hybrid DFT (HSE06) run on monoclinic hafnium dioxide (P2_1/c), Ti_Hf–Lu_Hf center, charge +2, spin 3/2, about C1 symmetry, nucleus: O with 3 Hf at 2.03 to 2.19 Å, 4.03 Å from the atom with the most spin finished: isotropic ¹⁷O hyperfine constant A_iso = -5.15 MHz, uniaxial hyperfine constant b of the oxygen-17 nucleus (A∥ = a + 2b) = -4.49 MHz, oxygen-17 quadrupole coupling constant (QCC) = -1.54 MHz, asymmetry parameter η = 0.46, integrated spin magnetization in the atom's Voronoi volume = 0.086 electrons, s-projected spin magnetization within the atom's PAW sphere = 0.003 electrons